First-principles data

We ran PBEsol on r2SCAN geometries on one impact of a neutral 15 eV Ar atom on Si(100)-(2×1) with F-saturated dimers (1 F on each dimer Si) (normal incidence (polar angle 0°), aim point 0.1 Å from the centre of the widest inter-atomic gap at the top, impact parameters 1.89 Å to Si 1.2 Å below the top and 0.15 Å to Si 2.5 Å below the top, slab temperature 0 K) (remark: not checked against measurements; one trajectory, not a mean) and found that its residual energy change ΔE (relaxed slab and departed species at rest minus unperturbed slab and free projectile) is 4.91 eV.
We ran PBEsol on r2SCAN geometries on one impact of a neutral 50 eV Xe atom on monoclinic HfO2(-111) after fluorination to a coverage of 18.3 F/nm² (straight down the normal, aimed 1.14 Å off the F atom sitting 1.0 Å above the top and 1.30 Å off the Hf atom sitting 0.5 Å below the top, slab at 0 K) (remark: not checked against measurements; one trajectory, not a mean) and found that its residual energy change ΔE (relaxed slab and departed species at rest minus unperturbed slab and free projectile) is 3.27 eV.
We ran r2SCAN on one impact of a neutral 35 eV Ar atom on restructured form of amorphous Al2O3 with F (straight down the normal, aimed 1.32 Å off the F atom sitting 0.7 Å above the top and 1.45 Å off the Al atom sitting 0.5 Å below the top, slab at 0 K) (remark: not checked against measurements; one trajectory, not a mean; a learned potential made the glass) and found that its residual energy change ΔE (relaxed slab and departed species at rest minus unperturbed slab and free projectile) is 0.66 eV.
We ran r2SCAN+rVV10 on r2SCAN geometries on one impact of a neutral 50 eV Ar atom on GaN (0001) bearing three Cl atoms for each four Ga atoms of the top layer (impinging along the normal 0.1 Å from the top atom (Cl), path 0.13 Å from Cl raised 2.1 Å above the top and 0.40 Å from Ga at the top, 0 K substrate) (remark: not checked against measurements; one trajectory, not a mean) and found that its residual energy change ΔE (relaxed slab and departed species at rest minus unperturbed slab and free projectile) is 4.03 eV.
We ran r2SCAN on one impact of a neutral 35 eV Ar atom on O/Mo(110) (2×1), θ = 0.5 ML, threefold-hollow adsorption (normal incidence, aimed 0.1 Å from the highest Mo atom, on a line passing 1.77 Å from an O 1.1 Å above the top and 1.78 Å from an O 1.1 Å above the top, slab at 0 K) (remark: not checked against measurements; one trajectory, not a mean) and found that its residual energy change ΔE (relaxed slab and departed species at rest minus unperturbed slab and free projectile) is 0.43 eV.
We ran PBEsol on r2SCAN geometries on one impact of a neutral 25 eV He atom on clean W(100) surface (impacting along the normal, in-plane distances 1.63 Å from the uppermost W and 1.06 Å from an W 1.5 Å below the top, at 0 K) (remark: not checked against measurements; a longer run might end differently; the slab is thin for this impact; one trajectory, not a mean) and found that its lasting energy change of the relaxed slab holding the He and whatever left it, at rest, relative to the untouched slab and the free projectile is 5.64 eV.